{"formula": "Sb4Se2STe3", "sg": "P1", "xc": "PBE+D3(BJ)", "volume [Å³/atom]": 28.6}
{"formula": "L12 AuCu3", "sg": "Pm-3m", "case": "(111) surface, 6.5 Å film", "xc": "DFT (PBE)", "remark": "doubtful: the k-mesh, or the interpolation on it, may be too coarse", "density of states within about 0.2 eV of the Fermi level [states/eV per atom]": 0.501}